Computed values

[DFT-LDA] (001)-oriented Ge6Si surface (C2/m), 9.2 Å slab, dangling bonds saturated with H (remark: doubtful: it includes the strain energy of another functional's geometry): E_surf with the bulk solid and H2 molecules as reference states = 0.131 J/m2
[SevenNet-l3i5 (machine-learned potential)] (110)-oriented zincblende Si0.5Ge0.5 surface, 4.0 Å slab, dangling bonds saturated with H: E_surf with the bulk solid and H2 molecules as reference states = 0.219 J/m2
[DFT-LDA] (11-20)-oriented hexagonal-diamond Ge surface (P6_3/mmc), 6.0 Å slab, dangling bonds saturated with H (remark: doubtful: it includes the strain energy of another functional's geometry): E_surf with the bulk solid and H2 molecules as reference states = 0.182 J/m2
[SevenNet-l3i5 (machine-learned potential)] (11-20)-oriented ordered Si0.5Ge0.25Sn0.25 surface (P3m1), 8.2 Å slab, dangling bonds saturated with H: E_surf with the bulk solid and H2 molecules as reference states = 0.330 J/m2
[GGA-PBE] (001)-oriented Ge2Si surface (Cmcm), 6.6 Å slab, dangling bonds saturated with H: E_surf with the bulk solid and H2 molecules as reference states = 0.222 J/m2
[PET-OMat-S (machine-learned potential)] (001)-oriented diamond cubic Si surface, 15.0 Å slab, dangling bonds saturated with H: E_surf with the bulk solid and H2 molecules as reference states = 0.382 J/m2
[GGA-PBE] (11-20)-oriented Sn2SiGe3 surface (P3m1), 6.4 Å slab, dangling bonds saturated with H: E_surf with the bulk solid and H2 molecules as reference states = 0.289 J/m2
[PET-OMat-S+D3(BJ) (machine-learned potential)] 3C-SiC (F-43m), (110) surface, 6.2 Å film, hydrogen-capped: E_surf with the bulk solid and H2 molecules as reference states = 0.104 J/m2
[r2SCAN meta-GGA] (11-20)-oriented ordered Ge0.25Si0.75 surface (P3m1), 7.7 Å slab, dangling bonds saturated with H (remark: doubtful: it includes the strain energy of another functional's geometry): E_surf with the bulk solid and H2 molecules as reference states = 0.197 J/m2
[GGA-PBEsol] (100)-oriented ordered Ge0.2Si0.8 surface (C2/m), 16.9 Å slab, dangling bonds saturated with H (remark: doubtful: it includes the strain energy of another functional's geometry): E_surf with the bulk solid and H2 molecules as reference states = 0.288 J/m2
[GGA-PBE] (100)-oriented ordered Ge0.4Si0.6 surface (C2/m), 9.8 Å slab, dangling bonds saturated with H (remark: doubtful: it includes the strain energy of another functional's geometry): E_surf with the bulk solid and H2 molecules as reference states = 0.142 J/m2
[AM05] gray tin (Sn), (111) surface, 11.5 Å slab, dangling bonds saturated with H: E_surf with the bulk solid and H2 molecules as reference states = 0.297 J/m2